Crystal	Symmetry	System	Functional	Result
monoclinic CsCoO<sub>2</sub>	C2/c	-	r²SCAN+U	computed band gap 1.33 eV
cubic Ta<sub>3</sub>Mn<sub>2</sub>GaN	Fd-3m	-	r2SCAN meta-GGA	shear modulus 134 GPa; Young's modulus 326 GPa
tetragonal CrCoAl<sub>2</sub>	P4/mmm	double counting: fixed, bands: r2scan, kelvin: 600	r²SCAN+DMFT at 600 K with a fixed double counting	magnetic ions' share of the states at the poorer edge of the gap by DMFT, taken as 0 if there is no gap or a wide band sets it 0.00 %
tetragonal Zr<sub>2</sub>Zn<sub>2</sub>Sn	I4<sub>1</sub>/amd	-	r2SCAN meta-GGA	energy of formation -0.36 eV/atom